Computed values

[optB86b-vdW] PdAu2Te6 (11-20) surface in P-31m: surface energy per unit area = 0.50 J/m2